Calculated properties

DFT-r2SCAN predicts that Li4WO5 (space group I4) has a volume of 9 Å³ per atom. diffusion Monte Carlo on cohesion (with LDA's fixed nodes) gives monoclinic Ba2(CN2)Cl2 (space group C2/m) a cohesive energy by diffusion Monte Carlo of 5.21 eV per atom. r2SCAN+U gives galaxite (MnAl2O4) a largest atomic moment of 4.01 μB, a magnetisation of 0.00 T and a lead of parallel spins over the best other order of -28 meV per magnetic atom. Experimentally, MnAl2O4 (Fd-3m) has an ordered moment of 3.7 μB (spinel, for Mn, neutron diffraction). DFT-r2SCAN predicts that the (11-2) monoclinic BaSi(PO4)2 surface (space group C2/m) has an ionization potential of 7.5 eV. DFT-HSE06 gives ThP2S6 (space group P42/m) a net moment of 0.0 μB per atom. DFT-HSE06 predicts that Sr2Fe(CN)2 (space group Ibam) has a calculated band gap of 1.5 eV. DFT-HSE06 predicts that La2MgMnO6 (space group R-3) has a net moment of 0.0 μB per atom. DFT-r2SCAN gives ScMnPt6 (space group P4/mmm) a volume of 15 Å³ per atom. DFT-r2SCAN gives tetragonal Pt7InSi2 (space group I4/mmm) a bulk modulus of 223 GPa. DFT-r2SCAN gives tetragonal Sr3Ni2O6 (space group I4/mmm) a volume of 13 Å³ per atom. DFT-r2SCAN gives tetragonal K2BaTa2O7 (space group I4/mmm) a volume of 15 Å³ per atom. linear response in r2SCAN gives trigonal Y3C2 (space group P-3m1) an electron-phonon coupling λ in r2SCAN of 0.17. DFT-r2SCAN predicts that MnGe (space group P213) has a net moment of 0.0 μB per atom. Experiment gives it a saturation moment per atom of 0.95 μB (B20, in a saturating field, 5 K, approximate; field-induced technical saturation above about 13 T, helimagnet, magnetization curves). DFT-r2SCAN predicts that the (101) tetragonal Cu3Be surface (space group P4/mmm) has a work function of 4.6 eV. DFT-r2SCAN gives Ba3Ga2O5F2 (space group I4/mmm) a net moment of 0.0 μB per atom. DFT-r2SCAN predicts that monoclinic Li5Fe5Cr2O12 (space group C2) has a net moment of 0.0 μB per atom. DFT-r2SCAN predicts that the (21-30) MgZn2-type ZrFe2 surface has a surface energy of 2.5 J/m². r2SCAN+rVV10 gives the (123) tetragonal AgCu2SbTe4 surface (space group I-4) a surface energy of 0.4 J/m². r2SCAN+rVV10 gives the (001) surface of Li2Mo3S4 (space group P1) a surface energy of 0.7 J/m². DFT-HSE06 gives LiSm2OsO6 (space group P21/c) a mean altermagnetic splitting in HSE06 of 0.0185 eV. DFT-r2SCAN predicts that trigonal LiTb3Al2 (space group P-3m1) has a volume of 24 Å³ per atom. DFT-r2SCAN gives the (112) surface of CuRuO4 (space group Pnc2) a surface energy of 0.9 J/m². DFT-r2SCAN predicts that hexagonal Sr3SbBO3 (space group P63/mmc) has a net moment of 0.0 μB per atom. DFT-r2SCAN predicts that cubic ZrFe4Al (space group F-43m) has an energy of formation of -0.2 eV per atom.